DFT results

| Compound | Symmetry | Case | Method | Remark | Result |
|---|---|---|---|---|---|
| 3C-silicon carbide | F-43m | S-on-C substitution (S_{C}), N_defect = 1e20 cm^-3, charge state +2, free-carrier scattering omitted | PBEsol (partly with r²SCAN force constants) + T-matrix and Boltzmann transport | the same calculation in r2SCAN missed its lab check on dopants that give free carriers; the defect's scattering is probably a little low; may not be converged in the phonon mesh | thermal conductivity (lattice part, 200 K) 479 W m-1 K-1; thermal conductivity (lattice part, 400 K) 215 W m-1 K-1; thermal conductivity (lattice part, 600 K) 143 W m-1 K-1 |
| a-SiO₂ with 4.1 OH/nm² | - | etch step (*O)SiF3 + HF(g) → *OH + SiF4(g) (HF breaking the last Si-O back bond; once the site has reacted with 2 HF), site with one Si atom initially bonded to three F (1.56, 1.57, 1.57 Å) and one O (1.60 Å), 1.45 nm² surface cell | r²SCAN+rVV10 | one patch of a glass that a learned potential made; one site of one small amorphous model; the surface is metastable, as it has a lower form | O-H distance of the newly formed bond in the product 0.97 Å |
| CH₃N(CH₂)CH₃* → N(CH₃)₂* + CH₂* on Al-terminated Al₃Ta(110) | - | - | optB88-vdW//rev-vdW-DF2 | not checked against measurements | ΔE_r (each adsorbed species calculated separately) -0.42 eV |
| silicon | - | interstitial Ru atom (Ruᵢ), charge -1, spin 1/2, about D2d symmetry, nucleus: Ru with 10 Si at 2.44 to 2.73 Å, part of the defect and with the most spin | hybrid DFT (HSE06) | not checked against measurements | C_Q(¹⁰¹Ru) -85.3 MHz; η_Q 0.00 |
| aqueous conversion of [CeF5(H2O)2]⁻ (pentagonal bipyramidal, singlet) to [CeF5]⁻ (trigonal bipyramidal, singlet) | - | any H2O consumed or released counted as liquid water | ωB97M-V/SMD//B3LYP-D4 with no outer waters | not checked against measurements | Gibbs energy change under standard-state conditions at 25 °C 0.0 kJ/mol |
| (N₂)_i in a-InZnO (In:Zn = 1:3) | - | site-averaged next to voids, Fermi level at E_c, reference state: gaseous N₂ | DD-PBE0 | a learned potential made the glass; not checked against measurements; without dispersion | formation energy at charge 0 1.95 eV |
| Si3Ge (P-4m2) with Sn on 12.5% of the Ge sites (1.5×10²¹ cm⁻³) | - | ordered alloy, periodic array of neutral dopants, at the undoped r2SCAN lattice, no spin-orbit coupling | DFT (r2SCAN) | not checked against measurements | dopant scattering strength for electrons 0.20 eV from the band edge at scattering vector 1.14 Å⁻¹, as rms matrix element times cell volume 7 eV Å³ |
| Hf₂Si₂O₅N₂ in non-crystalline form | - | reaction Si-N + NH3 → Si-NH2 + H-N of one molecule with one Si-N bond, attack at Si bearing 2 O and 2 N, one 1.72 Å bond chosen as representative, leaving N attached to 3 Si with its other bonds 109° and 128° from it | transition-state theory on r²SCAN+rVV10 | not checked against measurements; a learned potential made the glass; other bonds change too; the search is unsure in glasses with a metal; the attacked bond doesn't fully break; no tunnelling or back reaction | decadic logarithm of the rate coefficient in s⁻¹ for a molecule in the site neighbouring the bond at 400 °C 0.4; log10 of the reaction rate per bond in s⁻¹ at 400 °C, in equilibrium with the gas at 1 bar -11.0; decadic logarithm of the rate coefficient in s⁻¹ for a molecule in the site neighbouring the bond at 900 °C 6.0; log10 of the reaction rate per bond in s⁻¹ at 900 °C, in equilibrium with the gas at 1 bar -4.2 |
| dissociative electron attachment to gas-phase InBrI yielding InBr⁻ + I | - | - | CCSD(T)//ωB97X-D3(BJ) | not checked against measurements | thermochemical threshold at 0 K 0.25 eV |
| clean Pt(111) | - | reaction MoCl5 → MoCl4* + Cl* at a full inhibitor layer of 3-hexyne (bound by hexyne → C6H9* + ½ H2; 3.0 per nm²), less one molecule per cell,, 1.67 nm² surface unit cell | r²SCAN+rVV10 | an unconfirmed saddle | d_TS(Mo–Cl), reacting atoms 3.28 Å; d_TS(Mo–Pt), reacting atoms 3.58 Å; d_TS(Cl–Pt), reacting atoms 2.42 Å |
| O vacancy near the SiO₂/polar-GaN interfaces | - | GaN(0001)/a-SiO₂, Ga face, interface 1, distance 0.7 Å into a-SiO₂ | HISS | one site in one model; shallow levels aren't counted | charge state with minimum formation energy at the GaN VBM 2 e; lowest-energy charge state with the Fermi level at the GaN CBM -1 e |
| amorphous multicomponent oxide with In, Ga and Zn cations in a mole ratio of 3:1:2 | - | In atom (bonded to 6 O at 2.07 to 2.52 Å), sample 4, generated by quenching, no defect introduced | HSE06 on r²SCAN geometries | such values missed their lab check, which had only other elements; a learned potential made the glass | ¹¹⁵In nuclear quadrupole coupling constant (C_Q) -259 MHz |